First-principles data

We ran rev-vdW-DF2 on an ordered monolayer of the amine C8H19N (R-NH2 → RNH2*, R = octyl) on clean rutile GeO₂(110) slab (packing density 2.8 molecules/nm², 1 per supercell) (remark: this kind of calculation missed its lab check; sensitive to the slab's thickness; such changes were mostly too negative) and found that its work function change upon coating (vacuum level shift, no band bending) is -2.78 eV.
We ran r2SCAN on the 10 O atoms (those within 4 Å of the defect) at an O vacancy holding one H (charge +1; as H on metal; the missing O was bonded to 2 In and 2 Zn; nearest metals Zn at 1.9 Å, Zn at 2.2 Å, In at 2.4 Å, In at 2.4 Å and Zn at 3.1 Å) in amorphous indium-zinc oxide (1:3 In:Zn) (remark: not checked against measurements; a learned potential made the glass; without the cell's charged background, about 0.2 eV higher per unit of positive charge) and found that its average initial-state O 1s core-level binding energy shift relative to the same atoms in the defect-free structure is 0.18 eV.
We ran TASK on the O interstitial near the SiO₂/Si(001) interface (model 3) (0.1 Å into Si from interface 1, 2 Si bonds at q = 0, 2 Si bonds at q = -2) (remark: one site in one model; a metastable level in HSE06; its rebonding leaves an atom further out short of a bond; the same calculation in HSE06 missed its lab check) and found that its Fermi energy relative to the Si VBM at which charge states -1 and -2 are equally stable is 0.94 eV.
When one impact of a neutral 25 eV Ar atom on β-phase Si₃N₄(0001) bearing NH₂ and NH at 6.0 and 6.0 per nm², after addition of HCl at 2.7 per nm² (incident along the normal, on a line that passes 1.67 Å from Cl 1.9 Å above the top and 1.51 Å from H 0.5 Å above the top, slab at 0 K, depths below the host's highest atom, negative above it) is calculated with r2SCAN molecular dynamics (remark: one trajectory, not a mean), the Ek(projectile) at t = 1.2 fs is 25.01 eV, the Ek(projectile) at t = 7.1 fs is 24.92 eV, the Ek(projectile) at t = 13 fs is 24.32 eV, the Ek(projectile) at t = 19 fs is 22.24 eV, the Ek(projectile) at t = 25.2 fs is 19.48 eV and the Ek(projectile) at t = 31.8 fs is 19.29 eV.
We ran r2SCAN on HSE06 geometries on Sn on Al's site in wurtzite AlN (P63mc) (charge 0, spin 1/2, about Cs symmetry, nucleus: Al with 4 N at 1.89 to 1.90 Å, 5.22 Å from the atom with the most spin) (remark: this charge is never the stable one; rough, as it's sensitive to the k-mesh; the isotropic part lacks core polarization) and found that its ²⁷Al isotropic hyperfine coupling constant is 10.5 MHz and its axial part b of the aluminum-27 hyperfine interaction (A∥ = A_iso + 2b) is 0.33 MHz.
We ran PBE0-D3(BJ)//ωB97X-D3(BJ) on the gas-phase ligand-exchange reaction GeCl₄ + Ga(CH₃)₃ → GeCl₃CH₃ + Ga(CH₃)₂Cl (remark: not checked against measurements) and found that its 298 K reaction enthalpy is -102.0 kJ/mol.
When arsenic segregated at the Mo(001)∥TiN(001) coincidence interface (0.79 nm² of interface per solute atom, surface cell ratio 8:9, relative rotation 45°, residual TiN strain -0.7% / -0.7%) is calculated with r2SCAN (remark: this method missed its lab check; an idealized interface, with no sites tried inside the TiN), the Δ(2γ_int) per solute atom in the Rice-Wang model, solute on the Mo fracture surface (negative = embrittling) is -1.42 eV and the change in work of separation per unit area (solute on the Mo fracture surface) is -0.29 J/m^2.
When the gas-phase ion-pair formation e⁻ + Mn(OH)(Me-amd) → Mn(Me-amd)⁺ + OH⁻ + e⁻ (Me-amd: N,N'-dimethylacetamidinato) is calculated with ωB97M-V//ωB97X-D3(BJ) (remark: not checked against measurements), the thermochemical threshold at 0 K is 8.66 eV.
We ran r2SCAN ΔSCF on an In atom (with a share of the trapped electrons; neighbours O at 2.13, 2.19, 2.21 and 2.39 Å; nearest metal Ga at 2.86 Å; 1.9 Å from the defect) at an O vacancy (charge 0; the missing O was bonded to 2 In and 1 Ga; nearest metals Ga at 1.6 Å, In at 1.9 Å, In at 2.6 Å, Ga at 3.1 Å and In at 3.6 Å) in amorphous indium-gallium oxide (2:1 In:Ga) (remark: not checked against measurements; a learned potential made the glass) and found that its ΔBE(In 3d) relative to the In mean in the defect-free film is -0.13 eV.
When a freestanding 1.09 nm (112) film of niobium phosphide (I4₁md, tetragonal) (thickness: 10 atomic layers, non-equivalent faces, top termination: Nb, top-side adsorbate: N (ordered, 3.4 atoms/nm²), T = 300 K, J ∥ [11̄0]) is calculated with PBEsol on rescaled r2SCAN geometries (remark: not checked against measurements; functionals differ widely on its moments; very sensitive to the Fermi level), the ballistic conductance per unit width is 2.11 G₀/nm, the Sharvin conductance per unit area is 0.151 ×10¹⁵ S/m², the conductance per unit cross section relative to bulk in the ballistic limit is 2.10, the conductivity relative to bulk at the same constant relaxation time is 0.648 and the fraction of the adsorbate-free film's ballistic conductance along the same lattice direction is 0.573.
When Mo(PF₃)₃* → Mo(PF₃)₂* + PF₃* on the Si-terminated (101̄1) surface of hexagonal MoSi₂ is calculated with r2SCAN+rVV10//rev-vdW-DF2 (remark: the same calculation in rev-vdW-DF2 missed its lab check), the forward activation barrier from the adsorbed reactant is 1.84 eV.
When ruthenium (P6₃/mmc, hexagonal) ((112̄2)[1̄1̄23] shear loading, all other σij = 0) is calculated with r2SCAN (remark: not checked against measurements; in r2SCAN an instability sets in before the peak), the engineering shear strain at peak shear stress is 15.1 %.
When perovskite SrHfO₃ with 2 N substituting for O and 1 O vacancy per 8 formula units (zero-stress geometry in P1, lowest-energy atomic arrangement found, axes chosen so that apc ≤ bpc ≤ cpc) is calculated with LDA (remark: the same calculation in r2SCAN+rVV10 missed its lab check), the soft phonon frequency for polarization along a is 250 1/cm.
When the Cr(Ga) defect in indium gallium zinc oxide (R3m, rhombohedral) (ordered configuration, +1 charge state, 2 unpaired spins, carrier scattering excluded, defect density 1e20 cm⁻³) is calculated with PBEsol (partly with r2SCAN force constants) + T-matrix and Boltzmann transport (remark: the same calculation in r2SCAN missed its lab check on dopants that give free carriers; the defect's scattering is probably a little low; leaves out scattering by the defect's spin or reorientation; the real, disordered material conducts heat much less well), the defect contribution to the mean phonon scattering rate at 0.5 THz is 0.0053 ns⁻¹.
When a Ga atom (with a share of the trapped electrons; neighbours O at 1.85, 1.87 and 1.90 Å; nearest metal Ga at 2.44 Å; 3.36 Å from the defect) at interstitial H (charge -1; as a hydroxyl; nearest metals Ga at 2.4 Å, Ga at 2.6 Å, Ga at 3.0 Å, Ga at 3.4 Å and Ga at 3.4 Å) in amorphous Ga₂O₃ is calculated with LAK on r2SCAN geometries (remark: such values missed their lab check; a learned potential made the glass; metals trap two of the electrons; includes a lasting rearrangement of the glass), the C_Q (e²qQ/h) of ⁷¹Ga is -24.1 MHz and the quadrupole asymmetry parameter η is 0.63.
We ran ωB97M-V/C-PCM//B3LYP-D4 on the conversion of HOCl and GeH₃(GeH₃) to HCl and GeH₂(OH)(GeH₃) in an aqueous medium (1 mol dm⁻³ in pure water, undissociated forms, no explicit solvent) (remark: checked against only a few measurements) and found that its reaction Gibbs energy ΔrG at 25 °C is -263.1 kJ/mol.
When the aqueous cleavage of the Si-O bond of Si(NH2)2(OH)-OSiH3 (a cluster model of silicon oxynitride) by two HF (3 further explicit waters, etchant at 1 mol/L, its parts already together, associative path) is calculated with r2SCAN-D4/SMD//B3LYP-D4 (remark: this method missed its lab check), the Gibbs energy of the third reaction intermediate (adduct) minus the summed Gibbs energies of the individual reactants at 25 °C is -84.7 kJ/mol, the Gibbs free energy of the fourth transition state (H transfer) relative to the separated reactants at 25 °C is -56.7 kJ/mol, the G_rel of the 4th intermediate (adduct, 25 °C, separated reactants as reference) is -66.6 kJ/mol, the free-energy difference at 25 °C (fifth transition state, with Si–O cleavage, minus separated reactants) is -51.8 kJ/mol and the Gibbs free energy of the product complex relative to the separated reactants at 25 °C is -107.7 kJ/mol.
When vacancy-mediated iron diffusion in Ti₂CN (I4₁/amd, tetragonal) (ordered compound, not a random alloy, X_Ti–V_Ti pair (X = migrating atom)) is calculated with optB86b-vdW on r2SCAN geometries (remark: the same calculation in r2SCAN missed its lab check), the extrinsic diffusion activation energy (fixed vacancy concentration) is 3.44 eV.
When the reaction SiH3CH3(g) → SiH3* + CH3* (dissociative adsorption) at the two atoms of one dimer (bare Ge and bare Ge) on Ge(001)-(2×1) with all other surface sites capped by Cl (in-plane supercell area 2.56 nm²) is calculated with r2SCAN+rVV10 (remark: not checked against measurements), the E_ads of the unreacted molecule (negative = bound) is -0.94 eV and the reaction energy with the separated reactants as the zero of energy, to the product is -1.79 eV.
We ran PBEsol on the band of the O-H stretch of hydrogen-bonded OH bonded to two Hf (one mode per cell) at the reacting site after the step O-H* + HfCp2Cl2 → O-Hf(C5H5)2Cl* + HCl on hydroxylated m-HfO₂(1̄11) surface (OH coverage: 2.3 nm⁻² terminal, 2.3 nm⁻² bridging) (1.3 nm² per periodic cell) (remark: not checked against measurements; the product may have lower forms) and found that its IR intensity per cell from the dynamic dipole normal to the surface is 95 km/mol.
When gaseous YEt2(OH) (name: diethyl(hydroxo)yttrium) is calculated with ωB97M-V without VV10//ωB97X-D3(BJ) (remark: not checked against measurements), the rotationally averaged electronic polarisability in the static limit is 14.4 Å³.
We ran r2SCAN+rVV10 on the band of the symmetric N-C stretch of CH3 bonded to N (3 modes per cell) at the reacting site after the step O-H* + Hf(NMe2)4 → O-Hf(NMe2)3* + HNMe2 on Si0.5Ge0.5(100), with OH on each dimer's Si and H on its Ge, on alternate sides of the row (1.2 nm² cell) (remark: not checked against measurements; one random arrangement of the alloy; the product may have lower forms) and found that its IR intensity per cell from the dynamic dipole normal to the surface is 100 km/mol.
When MoO2Br2 adsorbed on Si-terminated Mo5Si3(110) is calculated with rev-vdW-DF2, the change in zero-point energy upon adsorption is 0.03 eV, the net QTAIM charge on the adsorbate is -2.43 e, the ΔWF on adsorption, 1.01 nm² per adsorbate is 0.06 eV and the maximum harmonic vibrational wavenumber of the adsorbate is 658 1/cm.
We ran HSE06 on a-In-Sn-Zn-O (In:Sn:Zn = 4:1:1) containing an H_i defect (mean value from 5 sites, O(hydroxyl) cation environment 2 × In + 1 × Zn) (remark: a learned potential made the glass; not checked against measurements) and found that its lowest single-hop barrier for proton transfer to another O, charge +1 is 0.51 eV.